Calculated properties

| Compound | Space group | Method | Result |
|---|---|---|---|
| rubidium mercury zinc selenide (Rb2HgZn2Se4) | C2/m | r²SCAN+rVV10 | Vzz at the Rb nucleus 2.19 ×10²¹ V/m²; electric field gradient asymmetry η at the rubidium nucleus 0.62; absolute value of eQV_zz/h at the rubidium nucleus 7.05 MHz; highest-frequency Rb NQR line 3.74 MHz; Vzz at the Zn nucleus -2.62 ×10²¹ V/m²; electric field gradient asymmetry η at the zinc nucleus 0.93 |
| Cs3LaBi2Se6 | C2/m | r²SCAN+rVV10 | Vzz at the La nucleus 5.45 ×10²¹ V/m²; electric field gradient asymmetry η at the lanthanum nucleus 0.00; absolute value of eQV_zz/h at the lanthanum nucleus 27.1 MHz; highest-frequency La NQR line 5.81 MHz; Vzz at the Bi nucleus -2.53 ×10²¹ V/m²; electric field gradient asymmetry η at the bismuth nucleus 0.06 |
| SrHAsO4·H2O | Pbca | r2SCAN | Vzz at the Sr nucleus 5.53 ×10²¹ V/m²; electric field gradient asymmetry η at the strontium nucleus 0.83; absolute value of eQV_zz/h at the strontium nucleus 40.8 MHz; highest-frequency Sr NQR line 6.41 MHz; Vzz at the As nucleus 10.5 ×10²¹ V/m²; electric field gradient asymmetry η at the arsenic nucleus 0.06 |
| ScMg2In intermetallic | Amm2 | r2SCAN | Vzz at the In nucleus 9.96 ×10²¹ V/m²; electric field gradient asymmetry η at the indium nucleus 0.04; absolute value of eQV_zz/h at the indium nucleus 186 MHz; highest-frequency In NQR line 31.0 MHz |
| yttrium palladium germanide (Y4Pd3Ge) | Pmm2 | r2SCAN | Vzz at the Ge nucleus -2.98 ×10²¹ V/m²; electric field gradient asymmetry η at the germanium nucleus 0.22; absolute value of eQV_zz/h at the germanium nucleus 14.1 MHz; highest-frequency Ge NQR line 2.34 MHz |
| radium vanadium sulfide (Ra3V2S8) | R-3m | r²SCAN+rVV10 | Vzz at the V nucleus -1.63 ×10²¹ V/m²; electric field gradient asymmetry η at the vanadium nucleus 0.00; absolute value of eQV_zz/h at the vanadium nucleus 2.05 MHz; highest-frequency V NQR line 0.438 MHz |
| perfluoroammonium tetrafluoroborate ((NF4)(BF4)) | Pbcm | r²SCAN+rVV10 | Vzz at the B nucleus 0.07 ×10²¹ V/m²; electric field gradient asymmetry η at the boron nucleus 0.19; absolute value of eQV_zz/h at the boron nucleus 0.068 MHz; highest-frequency B NQR line 0.034 MHz; Vzz at the N nucleus 0.10 ×10²¹ V/m²; electric field gradient asymmetry η at the nitrogen nucleus 0.15 |
| calcium yttrium tin oxide (CaY2SnO6) | R-3 | r2SCAN | Vzz at the Sn nucleus -4.95 ×10²¹ V/m²; electric field gradient asymmetry η at the tin nucleus 0.00; Vzz at the O nucleus 4.67 ×10²¹ V/m²; electric field gradient asymmetry η at the oxygen nucleus 0.53; absolute value of eQV_zz/h at the oxygen nucleus 2.89 MHz; highest-frequency O NQR line 0.825 MHz |
| LaAgTeSe | P2_1/c | r²SCAN+rVV10 | Vzz at the Ag nucleus 3.75 ×10²¹ V/m²; electric field gradient asymmetry η at the silver nucleus 0.66; Vzz at the La nucleus -6.51 ×10²¹ V/m²; electric field gradient asymmetry η at the lanthanum nucleus 0.76; absolute value of eQV_zz/h at the lanthanum nucleus 32.4 MHz; highest-frequency La NQR line 6.51 MHz |
| RbK3Au2Bi2 intermetallic | Pm | r²SCAN+rVV10 | Vzz at the Rb nucleus -2.08 ×10²¹ V/m²; electric field gradient asymmetry η at the rubidium nucleus 0.25; absolute value of eQV_zz/h at the rubidium nucleus 6.71 MHz; highest-frequency Rb NQR line 3.39 MHz |
| AgAsSe2 | P3m1 | r²SCAN+rVV10 | Vzz at the Ag nucleus 0.88 ×10²¹ V/m²; electric field gradient asymmetry η at the silver nucleus 0.00; Vzz at the As nucleus -11.9 ×10²¹ V/m²; electric field gradient asymmetry η at the arsenic nucleus 0.00; absolute value of eQV_zz/h at the arsenic nucleus 89.6 MHz; highest-frequency As NQR line 44.8 MHz |
| cesium cadmium palladium fluoride (CsCdPdF5) | Imma | r2SCAN | Vzz at the Cs nucleus -5.43 ×10²¹ V/m²; electric field gradient asymmetry η at the cesium nucleus 0.42; absolute value of eQV_zz/h at the cesium nucleus 0.451 MHz; highest-frequency Cs NQR line 0.095 MHz; Vzz at the Cd nucleus 5.02 ×10²¹ V/m²; electric field gradient asymmetry η at the cadmium nucleus 0.66 |
| C8H8CuN6O4 | P2_1/c | r²SCAN+rVV10 | Vzz at the Cu nucleus 4.52 ×10²¹ V/m²; electric field gradient asymmetry η at the copper nucleus 0.49; absolute value of eQV_zz/h at the copper nucleus 24.0 MHz; highest-frequency Cu NQR line 12.5 MHz |
| cesium potassium aluminum antimonide (Cs2KAlSb2) | Ibam | r²SCAN+rVV10 | Vzz at the Cs nucleus -7.82 ×10²¹ V/m²; electric field gradient asymmetry η at the cesium nucleus 0.58; absolute value of eQV_zz/h at the cesium nucleus 0.648 MHz; highest-frequency Cs NQR line 0.134 MHz; Vzz at the K nucleus -2.77 ×10²¹ V/m²; electric field gradient asymmetry η at the potassium nucleus 0.85 |
| Na3Sc(BO3)2 | P21/c | r2SCAN | Vzz at the Sc nucleus 1.26 ×10²¹ V/m²; electric field gradient asymmetry η at the scandium nucleus 0.33; absolute value of eQV_zz/h at the scandium nucleus 6.70 MHz; highest-frequency Sc NQR line 1.42 MHz; Vzz at the B nucleus 2.68 ×10²¹ V/m²; electric field gradient asymmetry η at the boron nucleus 0.04 |
| RhIr3Al4 intermetallic | I4/mmm | r2SCAN | Vzz at the Rh nucleus 0.61 ×10²¹ V/m²; electric field gradient asymmetry η at the rhodium nucleus 0.00; Vzz at the Al nucleus 0.23 ×10²¹ V/m²; electric field gradient asymmetry η at the aluminum nucleus 0.94; absolute value of eQV_zz/h at the aluminum nucleus 0.825 MHz; highest-frequency Al NQR line 0.220 MHz |